Calculated properties

KFe2S6 (Fd-3m), on the lattice of KOs2S6
functional: GGA-PBE
electronic DOS in a window of about ±0.4 eV centered on the Fermi energy: 0.866 states/eV per atom
electron spin polarization in an energy window around E_F: -30.65 %
maximum spin magnetic moment on a single atom: 2.057 μB

Au2CuSn3 (P-3m1, #164), -0.75% uniaxial strain parallel to [0001]
functional: GGA-PBE
electronic DOS in a window of about ±0.4 eV centered on the Fermi energy: 0.341 states/eV per atom

TaWS4 (Cm), +2.4% uniaxial strain along [100]
functional: r²SCAN
remark: doubtful: the average over energy may be far from the value at the Fermi level itself, and can even change the other way
electronic DOS in a window of about ±0.4 eV centered on the Fermi energy: 0.281 states/eV per atom

Ta2NbC3 (Ima2, #46), keeping the Ta2NbN3 lattice
functional: WC
electronic DOS in a window of about ±0.4 eV centered on the Fermi energy: 0.577 states/eV per atom

Mn5Si3-type pentamolybdenum trisilicide, -3% uniaxial strain parallel to [0001]
functional: r²SCAN
electronic DOS in a window of about ±0.4 eV centered on the Fermi energy: 0.740 states/eV per atom
strain-induced change in total energy: 15.32 meV per atom
uniaxial stress σ (positive in tension): -11.42 GPa

ordered PtS1.4Se0.6 (P3m1, #156), P3m1 configuration, 30% heteroatomic pairs
functional: DFT-LDA
electronic DOS in a window of about ±0.4 eV centered on the Fermi energy: 0.185 states/eV per atom

Sn5Ge7 (P3, #143), +2.4% shear deformation between [0001] and [11-20]
functional: GGA-PBE
electronic DOS in a window of about ±0.4 eV centered on the Fermi energy: 0.123 states/eV per atom
strain-induced change in total energy: 1.324 meV per atom
shear component of the stress tensor: 0.608 GPa

Si6C (R3m, #160), -1.5% uniaxial strain parallel to [11-20]
functional: GFN1-xTB (tight binding)
electronic DOS in a window of about ±0.4 eV centered on the Fermi energy: 0.088 states/eV per atom
strain-induced change in total energy: -0.053 meV per atom
uniaxial stress σ (positive in tension): -0.307 GPa

Hf2Si6C5Ge3 (P3m1, #156)
functional: r²SCAN
remark: doubtful: the average over energy may be far from the value at the Fermi level itself, and can even change the other way
electronic DOS in a window of about ±0.4 eV centered on the Fermi energy: 0.218 states/eV per atom

W2Co2CS (Pmn2_1, #31)
functional: GGA-PBEsol
electronic DOS in a window of about ±0.4 eV centered on the Fermi energy: 0.631 states/eV per atom

TaNb3O8 (Cmmm)
functional: r²SCAN
electronic DOS in a window of about ±0.4 eV centered on the Fermi energy: 0.439 states/eV per atom

SnSiGe8C2 (Cm, #8), +1.6% (010) biaxial strain, out-of-plane dimension fixed
functional: PBE+D3(BJ)
electronic DOS in a window of about ±0.4 eV centered on the Fermi energy: 0.105 states/eV per atom